DFT results

crystal	case	functional	remark	base-10 log of the elementary-step rate constant, in s⁻¹, from the adsorbed initial state at 100 °C	base-10 log of the elementary-step rate constant, in s⁻¹, from the adsorbed initial state at 200 °C	base-10 log of the elementary-step rate constant, in s⁻¹, from the adsorbed initial state at 300 °C	base-10 log of the elementary-step rate constant, in s⁻¹, from the adsorbed initial state at 400 °C
hydroxylated α-cristobalite SiO2(101) (single silanols, 4.9 OH/nm²)	reaction Ge-O-H* + AlMe3 → Ge-O-AlMe2* + CH4 (next cycle's ligand exchange; following O-H* + GeCl4 → O-GeCl3* + HCl and then O-GeCl3* + H2O → O-GeCl2(OH)* + HCl and then O-GeCl2(OH)* + H2O → O-GeCl(OH)2* + HCl and then O-GeCl(OH)2* + H2O → O-Ge(OH)3* + HCl; the grafted Ge is bonded to one O of the surface), 1.63 nm² cell	transition-state theory on HSE06-D3(BJ)//r2SCAN+rVV10	r2SCAN+rVV10 missed its lab check on barriers	7.1	8.4	9.3	9.8